First-principles data

the V-W compound V3W in P4/mmm, tetragonal was studied in r2SCAN, where its in-plane ρλ product equals 4.638 10⁻¹⁶ Ω m² and its product of resistivity and electron mean free path along the c direction equals 4.196 10⁻¹⁶ Ω m².

LaNiGe in P-6m2 was studied in r2SCAN, where its in-plane ρλ product equals 10.65 10⁻¹⁶ Ω m² and its product of resistivity and electron mean free path along the c direction equals 34.41 10⁻¹⁶ Ω m².

Within WC, Au (uniaxially strained by -1.5% along [001]) is found to have an in-plane ρλ product of 8.340 10⁻¹⁶ Ω m² and a product of resistivity and electron mean free path along the c direction of 8.498 10⁻¹⁶ Ω m².

WCu2Ag in P4/mmm (on the lattice of WPd2Ag) was studied in r2SCAN, where its in-plane ρλ product equals 9.457 10⁻¹⁶ Ω m² and its product of resistivity and electron mean free path along the c direction equals 17.78 10⁻¹⁶ Ω m².

the Ti-Ir-Cu compound TiIrCu in I4mm, tetragonal (using the TiNiCu cell parameters) was studied in LDA, where its in-plane ρλ product equals 26.89 10⁻¹⁶ Ω m² and its product of resistivity and electron mean free path along the c direction equals 66.84 10⁻¹⁶ Ω m².

Within r2SCAN, the Ta-Pd compound TaPd in P4/nmm, tetragonal is found to have an in-plane ρλ product of 10.04 10⁻¹⁶ Ω m² and a product of resistivity and electron mean free path along the c direction of 20.61 10⁻¹⁶ Ω m².

Within PBEsol, Zn2AgB (zinc silver boride) in R3m, rhombohedral is found to have an in-plane ρλ product of 9.094 10⁻¹⁶ Ω m² and a product of resistivity and electron mean free path along the c direction of 14.09 10⁻¹⁶ Ω m².

Within r2SCAN, the Sc-Ga compound ScGa2 in P6/mmm, hexagonal is found to have an in-plane ρλ product of 16.85 10⁻¹⁶ Ω m² and a product of resistivity and electron mean free path along the c direction of 11.59 10⁻¹⁶ Ω m².